compound  space group  case  functional  calculated band gap [eV]  measured
CoCuAl₂  Fm3̄m, no. 225  (110) facet, t_film = 10.2 Å  HSE06  0.0  -
KScSe₂  P3̄m1, no. 164  (112̄0) facet, t_film = 13.7 Å  r2SCAN  1.8  -
Al₅Se₈  F4̄3m, no. 216  -  HSE06  0.0  -
HfGe₂  Cmcm, no. 63  (100) facet, t_film = 5.7 Å  HSE06  0.0  bulk HfGe2 (Cmcm): band gap 0 eV (a metal, no gap)